Calculated properties

The (1 0 0) surface plane of PdTa in P4/nmm, tetragonal (PdTa-terminated, with PdTa beneath) was studied in r²SCAN, where its out-of-plane displacement of outer tantalum atoms (positive away from the slab centre) equals -0.19 Å and its out-of-plane displacement of outer palladium atoms (positive away from the slab centre) equals 0.00 Å.
Within r²SCAN, the (1 0 0) surface plane of GeTi in Pnma, orthorhombic (Ge-terminated, with Ti beneath) is found to have an out-of-plane displacement of outer germanium atoms (positive away from the slab centre) of 0.00 Å.
The (2 0 -1) surface plane of Sc2Y in C2/m, monoclinic (terminated by 2 Sc, with Y beneath) was studied in r²SCAN, where its out-of-plane displacement of outer scandium atoms (positive away from the slab centre) equals -0.24 Å.
Within r²SCAN, the (1 1 1) surface plane of antiperovskite CSnY3 (terminated by a half layer of C, with Y3Sn beneath) is found to have an out-of-plane displacement of outer carbon atoms (positive away from the slab centre) of -0.38 Å.
The (1 0 1) surface plane of Os2Si2Yb in I4/mmm, tetragonal (terminated by a half layer of Yb, with Os beneath) was studied in r²SCAN, where its out-of-plane displacement of outer ytterbium atoms (positive away from the slab centre) equals -0.26 Å.
Within r²SCAN, the (10-14) surface plane of BiSc2Se in R-3m, rhombohedral (Sc-terminated, with BiSe beneath) is found to have an out-of-plane displacement of outer scandium atoms (positive away from the slab centre) of -0.24 Å.
Within r²SCAN, the (1 1 0) surface plane of B2Mo2Ru in Pnnm, orthorhombic (Ru-terminated, with Mo beneath) is found to have an out-of-plane displacement of outer ruthenium atoms (positive away from the slab centre) of -0.14 Å.
The (1 1 1) surface plane of rock-salt scandium monoselenide (terminated by a half layer of Sc, with Se beneath) was studied in r²SCAN, where its out-of-plane displacement of outer scandium atoms (positive away from the slab centre) equals -0.42 Å.
The (10-11) surface of NaBS2 in R-3c (ending in S over BS) was studied in r²SCAN, where its out-of-plane displacement of outer sulfur atoms (positive away from the slab centre) equals -0.03 Å.
The (0 0 1) surface plane of FeSc2Si2 in C2/m, monoclinic (Sc-terminated, with Si beneath) was studied in r²SCAN, where its out-of-plane displacement of outer scandium atoms (positive away from the slab centre) equals -0.05 Å.
Within r²SCAN+rVV10, the (01-1) surface of CuSeO4·5H2O in P-1 (ending in H (out of SeH) over OH (out of O2H), O (out of OH), H, H (out of OH), O (out of O2H), OH, Se (out of SeH) and H) is found to have an out-of-plane displacement of outer hydrogen atoms (positive away from the slab centre) of -0.04 Å.
The (10-14) surface plane of BO3Rh in R-3c, rhombohedral (O-terminated, with RhBO beneath) was studied in r²SCAN, where its out-of-plane displacement of outer oxygen atoms (positive away from the slab centre) equals -0.03 Å.
The (100) surface of CaCN2 in Pnma (ending in N over C) was studied in r²SCAN, where its out-of-plane displacement of outer nitrogen atoms (positive away from the slab centre) equals -0.13 Å.
The (1 0 3) surface plane of H2O5Sr3V2 in Immm, orthorhombic (terminated by a half layer of O, with Sr beneath) was studied in r²SCAN, where its out-of-plane displacement of outer oxygen atoms (positive away from the slab centre) equals -0.29 Å.
The (11-24) surface plane of CaO6TeZr in P-31c, trigonal (O-terminated, with O and CaZrTeO2 beneath) was studied in r²SCAN, where its out-of-plane displacement of outer oxygen atoms (positive away from the slab centre) equals 0.22 Å.
The (0 0 1) surface plane of AuBaLaTe3 in Cmcm, orthorhombic (terminated by a half layer of BaAuTe, with Te beneath) was studied in r²SCAN+rVV10, where its out-of-plane displacement of outer barium atoms (positive away from the slab centre) equals -0.60 Å, its out-of-plane displacement of outer tellurium atoms (positive away from the slab centre) equals 0.35 Å and its out-of-plane displacement of outer gold atoms (positive away from the slab centre) equals -0.55 Å.
The (1 1 -1) surface plane of AgBS2 in C2/c, monoclinic (S-terminated, with B beneath) was studied in r²SCAN+rVV10, where its out-of-plane displacement of outer sulfur atoms (positive away from the slab centre) equals 0.17 Å.
Within r²SCAN, the (1 0 0) surface plane of GaNi2O4 in Fd-3m, cubic (terminated by a half layer of Ga, with Ni2O4 beneath) is found to have an out-of-plane displacement of outer gallium atoms (positive away from the slab centre) of -1.21 Å.
The (101) surface of AgMg2GaS4 in I-42m (ending in half a plane of Ag over S) was studied in r²SCAN, where its out-of-plane displacement of outer silver atoms (positive away from the slab centre) equals -0.89 Å.
Within r²SCAN, the (1 0 0) surface plane of Ag2HgS2Se2Si in C2, monoclinic (terminated by a half layer of Ag, with Se beneath) is found to have an out-of-plane displacement of outer silver atoms (positive away from the slab centre) of -1.15 Å.
The (10-11) surface plane of Ag5Sr in P6/mmm, hexagonal (terminated by a half layer of Ag, with Ag and SrAg2 beneath) was studied in r²SCAN, where its out-of-plane displacement of outer silver atoms (positive away from the slab centre) equals -0.19 Å.
The (010) surface of ZrSe3 in Cmcm (ending in 2 Se over Zr) was studied in r²SCAN+rVV10, where its out-of-plane displacement of outer selenium atoms (positive away from the slab centre) equals 0.01 Å.
Within r²SCAN, the (1 0 0) surface plane of RhRuTaZn in F-43m, cubic (terminated by a half layer of RuRh, with TaZn beneath) is found to have an out-of-plane displacement of outer ruthenium atoms (positive away from the slab centre) of -0.25 Å and an out-of-plane displacement of outer rhodium atoms (positive away from the slab centre) of -0.24 Å.
The (111) surface of B2 ScAg in Pm-3m (ending in half a plane of Ag over Sc) was studied in r²SCAN, where its out-of-plane displacement of outer silver atoms (positive away from the slab centre) equals -0.36 Å.